Computed values

orthorhombic bismuth trifluoride (BiF3) in Cmcm by r2SCAN shifted to the HSE06 gap => refractive index in the long-wavelength limit 1.83, high-frequency dielectric constant ε_∞ 3.35, n(589 nm) 1.86, optical birefringence (λ → ∞) 0.040, birefringence at 589 nm 0.040, Abbe number 42; vs observed: BiF3 (phase not stated): refractive index 1.74 (at 589 nm)
rhombohedral Na6GaF12 in R-3 by r2SCAN shifted to the HSE06 gap => refractive index in the long-wavelength limit 1.44, high-frequency dielectric constant ε_∞ 2.07, n(589 nm) 1.47, optical birefringence (λ → ∞) 0.006, birefringence at 589 nm 0.004, Abbe number 16
tetragonal K5AuF8 in I-4 by r2SCAN shifted to the HSE06 gap => refractive index in the long-wavelength limit 1.48, high-frequency dielectric constant ε_∞ 2.21, n(589 nm) 1.50, optical birefringence (λ → ∞) 0.087, birefringence at 589 nm 0.095, Abbe number 53
Ba2EuSbO6 in Fm-3m by r2SCAN shifted to the HSE06 gap => refractive index in the long-wavelength limit 1.86, high-frequency dielectric constant ε_∞ 3.47, n(589 nm) 1.89, Abbe number 43, energy at which direct absorption first reaches 1 per micrometre 3.75 eV, calculated offset of the absorption onset above the band gap 0.15 eV